Computed values

LDA+SOC predicts that MgSc2GeO6 (#164) (under biaxial strain of +1.6% in the (0001) plane, other dimensions fixed) has a lowest optical phonon frequency at Γ (imaginary shown as negative) of 70.22 1/cm.
PBEsol predicts that W3TiC4 (#187) has a near-E_F spin polarization of 22.30 %.
MEAM (force field) predicts that Si2C3 (I-4m2) (at 10 GPa) has an atomic volume of 8.7 Å³ per atom.
evGW@r2SCAN predicts that Ba3Mg2Cu2P4 (#164) (lattice parameters set to Ba3Mg2Cu2As4 values) has a calculated direct band gap of 1.320 eV.